hexagonal CrTiP (P-62m), under 10 GPa pressure; DFT-r2SCAN; computed Eg: 0.00 eV
Ir2Ni6GeSi7 (Pm), -0.5% biaxial strain in the (001) plane; DFT-PBEsol; computed Eg: 0.00 eV
β-Si3N4 (P63/m); PBE0@PBE; computed Eg: 6.42 eV; vs experiment: Si3N4 (amorphous): band gap = 5.0 eV (approximate value)
spinel Ga2MgO4; HSE06@PBE; computed Eg: 4.73 eV
rhombohedral Al2AsSb (R3m); WC; computed Eg: 0.39 eV
hexagonal Sr2KAsBr2 (P-6m2); DFT-PBEsol; computed Eg: 0.57 eV
trigonal InSc2N3 (P-3m1); HSE03; computed Eg: 1.68 eV
hexagonal AlInSe3 (P63/mmc); r²SCAN+rVV10 (remark: doubtful: so small a gap may close between the k-points); computed Eg: 0.09 eV